When the H-W pair (H_{i}–W_{Hf}) in ordered Hf0.5Zr0.5O2 (Pc, no. 7) (polar orthorhombic phase, Hf and Zr in alternate (001) planes, charge -1, spin 1, about C1 symmetry, nucleus: W with 1 H at 1.70 Å and 6 O at 2.05 to 2.20 Å, part of the defect and with the most spin) is calculated with DD-PBE0 on HSE06 geometries (remark: transition-metal guests' couplings missed their lab check; much of the isotropic part may be the PAW potential's error; the PAW potential made test molecules' isotropic parts too large; the orbital term is left out, and may be large; the isotropic part lacks core polarization), the ¹⁸³W isotropic hyperfine coupling constant is -171 MHz.
When the W-La pair (W_{Hf}–La_{Hf}) in baddeleyite-type hafnium oxide (charge -1, spin 1, about C1 symmetry, nucleus: W with 7 O at 1.97 to 2.21 Å, part of the defect and with the most spin) is calculated with HSE06 (remark: transition-metal guests' couplings missed their lab check; much of the isotropic part may be the PAW potential's error; the PAW potential made test molecules' isotropic parts too large; the orbital term is left out, and may be large; the isotropic part lacks core polarization; in a test radical the isotropic part was over 25% off the all-electron value), the ¹⁸³W isotropic hyperfine coupling constant is -178 MHz.